DFT results

Q: What does r2SCAN+rVV10 give for the ligand transfer O* + MoF6 → O-MoF5* + F*, which hands F to a top Y atom (originally bonded to 5 O) on clean Y₂O₃(111) surface of the bixbyite phase (1.94 nm² cell) (remark: not checked against measurements; its electronic state is in doubt)?
A: The reaction energy relative to the separated reactants is -3.24 eV.

Q: What does r2SCAN+rVV10 give for the reaction C(CH3)3* → H* + CH2C(CH3)2(g) (β-hydride elimination; the group's β H atom goes to the In atom that bore the alkyl) at two bonded surface atoms (In-C(CH3)3 and bare Sb) on otherwise uncovered (110) surface of InSb (1.80 nm² cell) (remark: not checked against measurements)?
A: The overall reaction energy, products separated is 1.30 eV.

Task: estimate the RPBE//r2SCAN+rVV10 result for the etch step (*Si)(*SiH)2SiH + F(g) → (*Si)(*SiH)2Si• + HF(g) (F• taking H) on Si(110) with a monolayer of H (one on each outermost Si atom) (1.25 nm² cell) (remark: not checked against measurements).
Answer: ΔE_rxn with reactants and products at infinite separation -2.62 eV, ΔE (separated reactants → adsorbed products) -2.68 eV and energy required to desorb the volatile reaction product 0.06 eV

Q: What does RPBE//rev-vdW-DF2 give for the reaction Cu(cod)* → Cu(cyclo[CCH2CH2CHCHCH2CH2CH])* + H* on Al/Cu-terminated θ-CuAl2(101) (cod: 1,5-cyclooctadiene) (remark: this method puts whole depositions too far uphill)?
A: The ΔE_rxn (species adsorbed separately) is 0.23 eV.

Task: estimate the r2SCAN+rVV10 result for the reaction C2H5* + H* → C2H6(g) (recombinative desorption) at two neighbouring top atoms (N-C2H5 and N-H) on H-passivated InN(0001̄), except at the reaction site (H on three top atoms in four, 1.30 nm² cell) (remark: not checked against measurements).
Answer: overall reaction energy, products separated 3.78 eV

Q: What does rev-vdW-DF2 give for *MoOI → *MoO + *I on Mo₅Si₃(110) (Si-terminated) (remark: this method puts whole depositions too far uphill)?
A: The ΔE_rxn (species adsorbed separately) is 0.33 eV.

Task: estimate the rev-vdW-DF2 result for the reaction Ir(MeCp)(cod)* → Ir(cyclo[CCH2CH2CHCHCH2CH2CH])(MeCp)* + H* on Ir(111) precovered with 5.0 O per nm² (1.61 nm² cell, cod: 1,5-cyclooctadiene) (remark: this method puts whole depositions too far uphill; an adsorbate's ring lies on the surface, and has nearly left its metal).
Answer: ΔE_rxn (species adsorbed separately) -1.67 eV

Q: What does HSE06-D3(BJ)//r2SCAN+rVV10 give for the etch step H(g) → H (on the site's neighbour Ge), with the surface's Ge-Ge parted (the first reaction of H• near the Ge-Ge back bond of (*Ge)3GeH) on Ge(111) with a monolayer of H (one on each outermost Ge atom) (1.25 nm² cell) (remark: not checked against measurements)?
A: The product energy relative to the separated reactants is -0.61 eV.

Q: What does r2SCAN on r2SCAN+rVV10 geometries give for the reaction As-Se + NH3 → As-NH2 + H-Se of one molecule with one As-Se bond in As₂Se₃ in the amorphous state (at one 2.43 Å bond picked for a low transition state and for a low product, with the attacked As bonded to 3 Se, and the leaving Se to 2 As at an angle of 91° to the bond) (remark: the same calculation in r2SCAN+rVV10 missed its lab check on reaction energies; a learned potential made the glass)?
A: The E(product) − E(empty glass) − E(free molecule) is 0.66 eV.

Task: estimate the r2SCAN+rVV10//rev-vdW-DF2 result for the reaction Mo(CH2CHCH2)Cp(CO)2* → MoCp(CO)2* + CH2CHCH2* on Mo(111) (remark: this method puts whole depositions too far uphill).
Answer: ΔE_rxn (species adsorbed separately) -0.69 eV

Task: estimate the r2SCAN+rVV10 result for the reaction Si-CH3 + H2S → Si-SH + CH4 of one molecule with one Si-CH3 bond in organosilicate glass (SiCOH) with one methyl group to three Si (modelled as Si30C10O55H30) (at one 1.84 Å bond picked as typical, with the attacked Si bonded to 3 O and 1 C, and the leaving C to 3 H and 1 Si at angles of 107°, 113° and 114° to the bond) (remark: this method missed its lab check on reaction energies; the glass is a bond-switching model).
Answer: overall reaction energy from the separated molecule and glass to the reacted glass and gaseous by-product (negative if exothermic) -0.61 eV

Q: What does optB88-vdW//rev-vdW-DF2 give for *CH₃N(CH₃)CH₂C(CH₃)O → *CH₃CCH₂N(CH₃)CH₃ + *O on NiAl(100) (Al-terminated) (remark: not checked against measurements)?
A: The ΔE_rxn (species adsorbed separately) is -1.14 eV.